formula & symmetry & system & functional & remark & surface formation energy [J/m²] \\
\hline
orthorhombic Ag₄Pd₃(100) & Immm & 5.6 Å slab & HSEsol & doubtful: it includes the strain energy of another functional's geometry & 1.41 \\
monoclinic BrF₂HgRb(110) & P2₁/m & 11.7 Å slab & r²SCAN & - & 0.13 \\
rhombohedral Co₉NbTa₂(0001) & R3̄m & 12.3 Å slab & r²SCAN & - & 2.34 \\
tetragonal AuPdSn(110) & I4mm & 10.0 Å slab & r2SCAN+SOC & doubtful: it includes the strain energy of another functional's geometry & 0.54 \\